Task: estimate the DFT (r2SCAN) result for orthorhombic YNiSn3 in Pbcm.
Answer: average net Bader charge per Y atom 1.57 e, average net Bader charge per Ni atom -0.53 e and average net Bader charge per Sn atom -0.35 e

Task: estimate the DFT (r2SCAN) result for monoclinic YMgB5O10 in P21/c.
Answer: average net Bader charge per Y atom 2.34 e, average net Bader charge per Mg atom 1.78 e, average net Bader charge per B atom 2.43 e and average net Bader charge per O atom -1.63 e

Q: What does DFT (r2SCAN) give for TaAuAl in P4/nmm?
A: The average net Bader charge per Ta atom is 0.07 e, the average net Bader charge per Au atom is -1.37 e and the average net Bader charge per Al atom is 1.30 e.

Q: What does r²SCAN+rVV10 give for monoclinic Pd2AuF6 in C2/m?
A: The average net Bader charge per Pd atom is 1.17 e, the average net Bader charge per Au atom is 1.18 e and the average net Bader charge per F atom is -0.59 e.

Task: estimate the DFT (r2SCAN) result for triclinic Mn2Pd6Sn in P-1.
Answer: average net Bader charge per Mn atom 0.90 e, average net Bader charge per Pd atom -0.42 e and average net Bader charge per Sn atom 0.73 e

Task: estimate the DFT (r2SCAN) result for Ti4ZnGaC2 in P-6m2.
Answer: average net Bader charge per Ti atom 1.50 e, average net Bader charge per Zn atom -0.90 e, average net Bader charge per Ga atom -0.96 e and average net Bader charge per C atom -2.07 e

Task: estimate the DFT (r2SCAN) result for rhombohedral CaPt2Ga in R-3m.
Answer: average net Bader charge per Ca atom 1.42 e, average net Bader charge per Pt atom -0.98 e and average net Bader charge per Ga atom 0.54 e

Task: estimate the DFT (r2SCAN) result for hexagonal Nb4AuC3 in P63/mmc.
Answer: average net Bader charge per Nb atom 1.64 e, average net Bader charge per Au atom -0.98 e and average net Bader charge per C atom -1.86 e